Simulation summary

Task: estimate the HSE06+D3 result for RbSmGeSe4 (P212121).
Answer: crystallographic density Dx 5.21 g/cm^3 and energy relative to competing phases -17 meV/atom
In the lab, RbSmGeSe4 (P212121) shows a density of 4.95 g/cm³ (orthorhombic, calculated from X-ray cell).

Q: What does r2SCAN give for Th₂Co₂Tl (P4/mbm, No. 127)?
A: The crystallographic density Dx is 12.44 g/cm^3, the energy relative to competing phases is 52 meV/atom, the atomisation energy per atom is 4.83 eV/atom and the electronic DOS g(EF) is 0.76 per eV per atom.

Task: estimate the PBEsol result for Cu72AgSi23 (P-6m2).
Answer: crystallographic density Dx 7.95 g/cm^3, energy relative to competing phases 16 meV/atom and electronic DOS g(EF) 0.28 per eV per atom

Q: What does r2SCAN+rVV10 give for AgZn2O(BO3) (P21/c)?
A: The crystallographic density Dx is 4.79 g/cm^3, the energy relative to competing phases is 103 meV/atom and the atomisation energy per atom is 4.64 eV/atom.